| Crystal | Symmetry | System | Theory | Lowest optical phonon at the zone centre (negative if imaginary) [cm⁻¹] |
|---|---|---|---|---|
| Sn₂Ni₂Cu₃Ag | R3m | - | PET-OMat-S (machine-learned potential) | 36.61 |
| GeSb₂Se₂Te₂ | - | nanosheet, uniaxial strain εxx = +1.5%, x ∥ shortest lattice vector | rVV10 | 27.40 |